* AlAs2B7P6 (P3m1, no. 156): MACE-MPA-0 (machine-learned potential) shear modulus (Hill average) 59.14 GPa, Young's modulus (Hill average) 153.2 GPa, elastic constant C11 222.3 GPa, elastic constant C12 77.76 GPa, elastic constant C13 78.19 GPa, elastic constant C33 207.8 GPa
* Hf2MnRu3 (R-3m, no. 166): PET-OMat-S (machine-learned potential) shear modulus (Hill average) 57.79 GPa, Young's modulus (Hill average) 157.6 GPa, elastic constant C11 284.2 GPa, elastic constant C12 171.3 GPa, elastic constant C13 134.2 GPa, elastic constant C33 288.4 GPa
* NiPdHg2 (P4/mmm): PET-OMat-S (machine-learned potential) shear modulus (Hill average) 31.94 GPa, Young's modulus (Hill average) 87.73 GPa, elastic constant C11 155.8 GPa, elastic constant C12 86.50 GPa, elastic constant C13 105.9 GPa, elastic constant C33 132.2 GPa
* Ag2Cl6Zr (R-3, no. 148): rev-vdW-DF2 shear modulus (Hill average) 6.89 GPa, Young's modulus (Hill average) 18.79 GPa, elastic constant C11 32.27 GPa, elastic constant C12 20.81 GPa, elastic constant C13 16.32 GPa
* Mo6Ta (Fmmm, no. 69): EAM (force field) shear modulus (Hill average) 114.1 GPa, Young's modulus (Hill average) 297.6 GPa, energy relative to the I4/mmm structure 3.12 meV/atom, Poisson's ratio (Hill average) 0.304, longitudinal speed of sound in a polycrystal 5.995 km/s, transverse speed of sound in a polycrystal 3.179 km/s
* As2SiZr6 (P-62m, no. 189): PET-OMAD-S (machine-learned potential) shear modulus (Hill average) 60.03 GPa, Young's modulus (Hill average) 154.5 GPa, elastic constant C11 201.9 GPa, elastic constant C12 84.76 GPa, elastic constant C13 87.65 GPa, elastic constant C33 168.4 GPa
* FePt3Ni12 (P4/mmm): EAM (force field) shear modulus (Hill average) 70.39 GPa, Young's modulus (Hill average) 188.7 GPa, elastic constant C11 251.9 GPa, elastic constant C12 171.1 GPa, elastic constant C13 173.5 GPa, elastic constant C33 237.9 GPa
* Ir5V4W (P4/mmm, no. 123): MACE-MPA-0 (machine-learned potential) shear modulus (Hill average) 130.3 GPa, Young's modulus (Hill average) 336.6 GPa, elastic constant C11 511.2 GPa, elastic constant C12 117.8 GPa, elastic constant C13 186.7 GPa, elastic constant C33 423.5 GPa
* Co6PdPt (Fm-3m, no. 225): PET-OMat-S (machine-learned potential) shear modulus (Hill average) 93.12 GPa, Young's modulus (Hill average) 232.9 GPa, elastic constant C11 229.8 GPa, elastic constant C12 118.4 GPa, elastic constant C44 131.4 GPa, Poisson's ratio (Hill average) 0.250
* ordered Cd0.6Hg0.4Te (Imm2, no. 44): PET-OMAD-S (machine-learned potential) shear modulus (Hill average) 11.60 GPa, Young's modulus (Hill average) 31.70 GPa, Poisson's ratio (Hill average) 0.366, longitudinal speed of sound in a polycrystal 2.876 km/s, transverse speed of sound in a polycrystal 1.322 km/s, elastic Debye temperature 136.3 K
* ordered Ca3Sn0.5Si0.5O (P4/mmm, no. 123): SevenNet-l3i5 (machine-learned potential) shear modulus (Hill average) 34.75 GPa, Young's modulus (Hill average) 87.68 GPa, elastic constant C11 111.0 GPa, elastic constant C12 32.83 GPa, elastic constant C13 40.60 GPa, elastic constant C33 101.6 GPa
* NiPdSi2 (P4mm, no. 99): MACE-MPA-0 (machine-learned potential) shear modulus (Hill average) 52.91 GPa, Young's modulus (Hill average) 141.9 GPa, elastic constant C11 168.2 GPa, elastic constant C12 135.8 GPa, elastic constant C13 109.5 GPa, elastic constant C33 320.7 GPa
* GaPt2Sc3 (Immm, no. 71): SevenNet-0 (machine-learned potential) shear modulus (Hill average) 19.50 GPa, Young's modulus (Hill average) 55.31 GPa, Poisson's ratio (Hill average) 0.418, longitudinal speed of sound in a polycrystal 4.010 km/s, transverse speed of sound in a polycrystal 1.505 km/s, elastic Debye temperature 190.2 K
* PuSi3 (Pm-3m, no. 221): MACE-MPA-0 (machine-learned potential) (remark: not the ground state) shear modulus (Hill average) 79.76 GPa, Young's modulus (Hill average) 182.8 GPa, elastic constant C11 184.9 GPa, elastic constant C12 36.64 GPa, elastic constant C44 83.75 GPa, Poisson's ratio (Hill average) 0.146
* CaMgGe (P-62m): SOGGA11 shear modulus (Hill average) 36.83 GPa, Young's modulus (Hill average) 85.17 GPa, elastic constant C11 94.09 GPa, elastic constant C12 16.17 GPa, elastic constant C13 16.65 GPa
* BiCoO (R-3m, no. 166): SevenNet-0 (machine-learned potential) shear modulus (Hill average) 5.35 GPa, Young's modulus (Hill average) 15.20 GPa, elastic constant C11 77.89 GPa, elastic constant C12 70.86 GPa, elastic constant C13 9.48 GPa, elastic constant C33 27.76 GPa
* MgPb2Se5Sn2 (R3m, no. 160): PET-OMat-S (machine-learned potential) shear modulus (Hill average) 22.99 GPa, Young's modulus (Hill average) 59.33 GPa, elastic constant C11 70.54 GPa, elastic constant C12 28.73 GPa, elastic constant C13 38.33 GPa, elastic constant C33 74.26 GPa
* GeO8Pb2Zn2 (C2/m, no. 12): MACE-MPA-0+D3(BJ) (machine-learned potential) shear modulus (Hill average) 30.75 GPa, Young's modulus (Hill average) 79.52 GPa, Poisson's ratio (Hill average) 0.293, longitudinal speed of sound in a polycrystal 3.845 km/s, transverse speed of sound in a polycrystal 2.079 km/s, elastic Debye temperature 290.9 K
* Co2Si3W (P-4m2, no. 115): PBEsol shear modulus (Hill average) 107.6 GPa, Young's modulus (Hill average) 276.9 GPa, elastic constant C11 386.5 GPa, elastic constant C12 109.2 GPa, elastic constant C13 146.9 GPa, elastic constant C33 365.3 GPa
* IFCl2 (P-1): r²SCAN+D3(BJ) shear modulus (Hill average) 5.69 GPa, Young's modulus (Hill average) 14.40 GPa, Poisson's ratio (Hill average) 0.266
* AlBa2GeP (P2_1/m, no. 11), on the lattice of Ba2AlSnP: PET-OMat-S (machine-learned potential) shear modulus (Hill average) 10.14 GPa, Young's modulus (Hill average) 25.95 GPa, Poisson's ratio (Hill average) 0.280, longitudinal speed of sound in a polycrystal 2.969 km/s, transverse speed of sound in a polycrystal 1.641 km/s, elastic Debye temperature 165.2 K
* Ga2MgO6Sn (R3, no. 146): SevenNet-0 (machine-learned potential) shear modulus (Hill average) 66.94 GPa, Young's modulus (Hill average) 176.8 GPa, elastic constant C11 282.9 GPa, elastic constant C12 138.3 GPa, elastic constant C13 98.24 GPa, elastic constant C33 251.2 GPa
* Co4GaMn3 (I4/mmm, no. 139): MACE-MPA-0 (machine-learned potential) shear modulus (Hill average) 100.8 GPa, Young's modulus (Hill average) 255.2 GPa, highest zone-centre vibration of the computed cell 290.1 cm⁻¹, energy relative to the P4/mmm order 14.43 meV/atom, Poisson's ratio (Hill average) 0.266, longitudinal speed of sound in a polycrystal 6.226 km/s
* Au2LaO4Sc (C2/m, no. 12): SevenNet-l3i5 (machine-learned potential) shear modulus (Hill average) 25.29 GPa, Young's modulus (Hill average) 70.32 GPa, Poisson's ratio (Hill average) 0.390, longitudinal speed of sound in a polycrystal 4.226 km/s, transverse speed of sound in a polycrystal 1.794 km/s, elastic Debye temperature 235.1 K